First-principles data

Q: What does r2SCAN+rVV10 give for the reaction B-C + HF → B-F + H-C of one molecule with one B-C bond in amorphous SiBCN with 8% H (modelled as Si28B24N54C8H10) (at one 1.59 Å bond picked for a low transition state, with the attacked B bonded to 2 N and 1 C, and the leaving C to 3 B and 1 Si at angles of 99°, 116° and 126° to the bond) (remark: the glass is a bond-switching model; this glass's gap and easiest reactions may be those of defects)?
A: The zero-point contribution to the precursor-state energy (referenced to the gas-phase molecule and pristine glass) is 0.06 eV, the zero-point energy correction to the transition-state energy relative to the free gas and the empty glass is -0.05 eV and the zero-point vibrational energy correction to the reaction energy (isolated molecule and bare glass as reactants) is 0.15 eV.

Task: estimate the transition-state theory on RPBE//r2SCAN+rVV10 result for the reaction Si2H6(g) → SiH3* + SiH3* (dissociative adsorption) at the two atoms of one dimer (bare Si and bare Si) on otherwise H-covered Si(001)-2×1, with one Sn atom in the nearest like top site that isn't bonded to the site (2.36 nm² cell) (remark: r2SCAN+rVV10 missed its lab check on barriers).
Answer: base-10 logarithm of the per-site rate (s⁻¹, per free site) of barrier crossing from the gas at 1 Torr and 400 °C -3.3, base-10 logarithm of the per-site rate (s⁻¹, per free site) of barrier crossing from the gas at 1 Torr and 600 °C -2.0, base-10 logarithm of the per-site rate (s⁻¹, per free site) of barrier crossing from the gas at 1 Torr and 800 °C -1.2 and base-10 logarithm of the per-site rate (s⁻¹, per free site) of barrier crossing from the gas at 1 Torr and 1000 °C -0.5

Q: What does r2SCAN+rVV10//rev-vdW-DF2 give for *CC(O)CO → *CC(C)O + *O over Mo(111) (remark: not checked against measurements)?
A: The surface reaction energy ΔE, each adsorbate in its own cell is -0.88 eV.

Q: What does r2SCAN meta-GGA give for an O atom (bonded to 1 Ga and 3 Zn; 3.26 Å from the defect) at an O vacancy (charge 0; the missing O was bonded to 1 In, 1 Ga and 1 Zn; nearest metals Ga at 1.6 Å, Zn at 1.6 Å, In at 2.0 Å, In at 3.5 Å and Ga at 3.6 Å) in non-crystalline In–Ga–Zn oxide with [In]:[Ga]:[Zn] = 2:1:2 (remark: not checked against measurements; a learned potential made the glass; with the core hole its sign may differ)?
A: The O 1s binding energy shift in the initial-state approximation, relative to the O mean in the pristine film is 0.04 eV and the ΔE<sub>B</sub>(O 1s, initial state) with respect to the same site in the defect-free cell is -0.02 eV.